When the (010) surface of Sc5SeS5 (P-1) (10.9 Å film) is calculated with r²SCAN, the average nearest-neighbor distance is 2.511 Å, the separation of the film's two opposite outermost atomic planes is 9.563 Å and the shortest interatomic distance is 2.420 Å. We ran r²SCAN on a (100)-oriented surface of YGe3 (No. 63) (8.0 Å slab) and found that its average nearest-neighbor distance is 2.574 Å, its separation of the film's two opposite outermost atomic planes is 6.650 Å and its shortest interatomic distance is 2.417 Å. When a (001)-oriented surface of Rb2TcBr2I4 (No. 12) (12.6 Å slab) is calculated with r²SCAN, the average nearest-neighbor distance is 2.826 Å, the separation of the film's two opposite outermost atomic planes is 9.590 Å and the shortest interatomic distance is 2.478 Å. We ran r²SCAN on a (010)-oriented surface of Ti2IrSi2 (No. 12) (5.8 Å slab) and found that its average nearest-neighbor distance is 2.444 Å, its separation of the film's two opposite outermost atomic planes is 4.527 Å and its shortest interatomic distance is 2.266 Å. When a (010)-oriented surface of AcCN2F (No. 11) (8.2 Å slab) is calculated with r²SCAN, the average nearest-neighbor distance is 1.709 Å, the separation of the film's two opposite outermost atomic planes is 6.385 Å and the shortest interatomic distance is 1.225 Å. When the (100) surface of Zr2ZnIn (I4/mmm) (8.7 Å film) is calculated with r²SCAN, the average nearest-neighbor distance is 2.952 Å, the separation of the film's two opposite outermost atomic planes is 6.832 Å and the shortest interatomic distance is 2.936 Å. When a (100)-oriented surface of Ti2Ru (No. 139) (4.6 Å slab) is calculated with r²SCAN, the average nearest-neighbor distance is 2.563 Å, the separation of the film's two opposite outermost atomic planes is 2.842 Å and the shortest interatomic distance is 2.526 Å. When a (10-11)-oriented surface of Ag4In (No. 166) (5.1 Å slab) is calculated with r²SCAN, the average nearest-neighbor distance is 2.781 Å, the separation of the film's two opposite outermost atomic planes is 3.742 Å and the shortest interatomic distance is 2.769 Å. We ran PBEsol on a (100)-oriented surface of UFe2Si2 (No. 139) (7.8 Å slab) (remark: doubtful) and found that its average nearest-neighbor distance is 2.356 Å, its separation of the film's two opposite outermost atomic planes is 6.209 Å and its shortest interatomic distance is 2.181 Å. We ran HSE06+D3 on an isolated sheet of Cu2SnBr6 (No. 148) (4 ML) and found that its average nearest-neighbor distance is 2.410 Å, its separation of the outermost nuclei along the surface normal is 22.72 Å and its mean layer spacing is 6.532 Å. When a (110)-oriented surface of AgInHfS3 (No. 63) (3.5 Å slab) is calculated with r²SCAN, the average nearest-neighbor distance is 2.475 Å, the separation of the film's two opposite outermost atomic planes is 2.499 Å and the shortest interatomic distance is 2.395 Å. We ran r²SCAN on a (11-20)-oriented surface of AgCu3Al2 (No. 156) (6.9 Å slab) and found that its average nearest-neighbor distance is 2.494 Å, its separation of the film's two opposite outermost atomic planes is 5.834 Å and its shortest interatomic distance is 2.431 Å. We ran PBEsol on a (10-10)-oriented surface of FeCo3 (No. 164) (6.4 Å slab) and found that its average nearest-neighbor distance is 2.399 Å, its separation of the film's two opposite outermost atomic planes is 5.220 Å and its shortest interatomic distance is 2.377 Å. When a (110)-oriented surface of Ir2CoZn (No. 99) (7.6 Å slab) is calculated with PBEsol, the average nearest-neighbor distance is 2.511 Å, the separation of the film's two opposite outermost atomic planes is 5.990 Å and the shortest interatomic distance is 2.461 Å. When a (100)-oriented surface of V8Mo (No. 139) (17.9 Å slab) is calculated with r²SCAN, the average nearest-neighbor distance is 2.539 Å, the separation of the film's two opposite outermost atomic planes is 16.17 Å and the shortest interatomic distance is 2.450 Å. When the (100) surface of MgCu5 (C2/m) (7.8 Å film) is calculated with r²SCAN, the average nearest-neighbor distance is 2.481 Å, the separation of the film's two opposite outermost atomic planes is 6.261 Å and the shortest interatomic distance is 2.411 Å. When a (010) slab of CaY2Te3 (ca. 9 Å thick, outermost calcium exchanged for lead) is calculated with PBEsol, the average nearest-neighbor distance is 3.006 Å, the separation of the outermost nuclei along the surface normal is 6.690 Å and the substituent–host NN distance in the slab is 3.172 Å. When the (010) surface of Ba8ZnGa2 (C2/m) (8.6 Å film) is calculated with r²SCAN, the average nearest-neighbor distance is 3.310 Å, the separation of the film's two opposite outermost atomic planes is 7.472 Å and the shortest interatomic distance is 3.207 Å. We ran r²SCAN on a (10-11)-oriented surface of NiSn (No. 191) (11.4 Å slab) and found that its average nearest-neighbor distance is 2.521 Å, its separation of the film's two opposite outermost atomic planes is 11.51 Å and its shortest interatomic distance is 2.464 Å. We ran PBEsol on a (0001) slab of Rh2In3 (ca. 11 Å thick, outermost indium exchanged for cadmium) and found that its average nearest-neighbor distance is 2.685 Å, its separation of the outermost nuclei along the surface normal is 9.297 Å and its substituent–host NN distance in the slab is 2.739 Å. We ran PBEsol on the (110) surface of MnFeNiGa (F-43m) (4.0 Å film) and found that its average nearest-neighbor distance is 2.441 Å, its separation of the film's two opposite outermost atomic planes is 2.756 Å and its shortest interatomic distance is 2.415 Å. We ran HSE06 on a (010)-oriented surface of Sc2Zr2O7 (No. 12) (8.9 Å slab) and found that its average nearest-neighbor distance is 1.974 Å, its separation of the film's two opposite outermost atomic planes is 8.003 Å and its shortest interatomic distance is 1.933 Å. We ran r²SCAN on a (11-20)-oriented surface of Cd4HgSe5 (No. 160) (6.5 Å slab) and found that its average nearest-neighbor distance is 2.610 Å, its separation of the film's two opposite outermost atomic planes is 4.773 Å and its shortest interatomic distance is 2.586 Å. When a (110)-oriented surface of L21 MnCo2Al (8.0 Å slab) is calculated with PBEsol, the average nearest-neighbor distance is 2.389 Å, the separation of the film's two opposite outermost atomic planes is 6.173 Å and the shortest interatomic distance is 2.341 Å.